Task: estimate the PBEsol on HSE06 geometries result for S_{O}-V_{Zn} in wurtzite ZnO [No. 186] (charge +1, spin 1/2, about C1 symmetry, nucleus: Zn with 3 O at 1.92 to 1.93 Å and 1 S at 2.69 Å, 2.69 Å from the atom with the most spin) (remark: the isotropic part lacks core polarization).
Answer: isotropic ⁶⁷Zn hyperfine coupling a 15.0 MHz and axial ⁶⁷Zn hyperfine coupling b (A∥ = a + 2b) 4.34 MHz

Task: estimate the r2SCAN on HSE06 geometries result for Ca on Al's site next to Zn on Al's site in wurtzite AlN [P63mc] (charge +1, spin 3/2, about Cs symmetry, nucleus: Zn with 4 N at 1.97 to 2.07 Å, part of the defect, 3.96 Å from the atom with the most spin) (remark: a state with opposed spins is lower; the ground state is unsure; the isotropic part lacks core polarization).
Answer: isotropic ⁶⁷Zn hyperfine coupling a -12.8 MHz and axial ⁶⁷Zn hyperfine coupling b (A∥ = a + 2b) 2.40 MHz

Q: What does PBEsol on HSE06 geometries give for Be_{Ga}-Zn_{Ga} in wurtzite GaN [No. 186] (charge -1, spin 1/2, about C1 symmetry, nucleus: Zn with 4 N at 1.97 to 2.30 Å, part of the defect, 2.3 Å from the atom with the most spin) (remark: the isotropic part lacks core polarization)?
A: The isotropic ⁶⁷Zn hyperfine coupling a is -21.2 MHz and the axial ⁶⁷Zn hyperfine coupling b (A∥ = a + 2b) is 5.93 MHz.

Q: What does DD-PBE0 on HSE06 geometries give for N on O's site next to Zn on In's site in bixbyite In2O3 [Ia-3] (charge +1, spin 1/2, on the In site with 6 O at a mean 2.19 Å, about C1 symmetry, nucleus: Zn with 5 O at 2.02 to 2.15 Å, part of the defect, 2.34 Å from the atom with the most spin) (remark: the isotropic part lacks core polarization)?
A: The isotropic ⁶⁷Zn hyperfine coupling a is -23.4 MHz and the axial ⁶⁷Zn hyperfine coupling b (A∥ = a + 2b) is -1.96 MHz.

Q: What does PBEsol on HSE06 geometries give for N on O's site next to Zn on Al's site in α-Al2O3 [R-3c] (charge 0, spin 1, about C1 symmetry, nucleus: Zn with 5 O at 1.91 to 2.22 Å and 1 N at 2.28 Å, part of the defect, 2.28 Å from the atom with the most spin) (remark: the isotropic part lacks core polarization)?
A: The isotropic ⁶⁷Zn hyperfine coupling a is -7.41 MHz and the axial ⁶⁷Zn hyperfine coupling b (A∥ = a + 2b) is 3.94 MHz.

Task: estimate the DD-PBE0 on HSE06 geometries result for Cl on O's site next to Zn on Ga's site in β-Ga2O3 [C2/m] (charge +1, spin 1/2, on the Ga site with 4 O at a mean 1.84 Å and the O site with 3 Ga at a mean 1.91 Å, about C1 symmetry, nucleus: Zn with 3 O at 1.84 to 1.93 Å and 1 Cl at 2.31 Å, part of the defect, 1.93 Å from the atom with the most spin) (remark: the isotropic part lacks core polarization).
Answer: isotropic ⁶⁷Zn hyperfine coupling a -12.6 MHz and axial ⁶⁷Zn hyperfine coupling b (A∥ = a + 2b) -0.76 MHz

Q: What does HSE06 give for Ga_{Zn}-Li_{Zn} in InGaZnO4 [No. 10] (Ga and Zn ordered in rows, charge +1, spin 1/2, about C1 symmetry, nucleus: Zn with 4 O at 1.96 to 2.04 Å, 2.04 Å from the atom with the most spin) (remark: the isotropic part lacks core polarization)?
A: The isotropic ⁶⁷Zn hyperfine coupling a is -13.6 MHz and the axial ⁶⁷Zn hyperfine coupling b (A∥ = a + 2b) is -0.71 MHz.

Task: estimate the DD-PBE0 on HSE06 geometries result for Ga_{Sn}-Zn_{Sn} in tetragonal rutile SnO2 (charge -2, spin 1/2, about Cs symmetry, nucleus: Zn with 6 O at 2.04 to 2.29 Å, part of the defect, 2.29 Å from the atom with the most spin) (remark: the isotropic part lacks core polarization).
Answer: isotropic ⁶⁷Zn hyperfine coupling a -5.17 MHz and axial ⁶⁷Zn hyperfine coupling b (A∥ = a + 2b) -0.22 MHz

Q: What does HSE06 give for Zn on Ga's site next to a vacancy of As in zinc-blende GaAs [F-43m] (charge -1, spin 1/2, about Cs symmetry, nucleus: Zn with 3 As at 2.39 to 2.40 Å, part of the defect, 4.12 Å from the atom with the most spin) (remark: this charge is never the stable one; the isotropic part lacks core polarization)?
A: The isotropic ⁶⁷Zn hyperfine coupling a is -0.63 MHz and the axial ⁶⁷Zn hyperfine coupling b (A∥ = a + 2b) is 0.06 MHz.